[r2SCAN] oxygen vacancy (V_O) in amorphous indium gallium zinc oxide with In:Ga:Zn = 5:1:6, 162-atom sample no. 2 (remark: a learned potential made the glass; not checked against measurements; the RPA puts such levels lower in energy; corrected for the glass's own relaxation): energy of the conduction band minimum relative to the (+2/0) transition level, between each charge state's most favourable site = -0.53 eV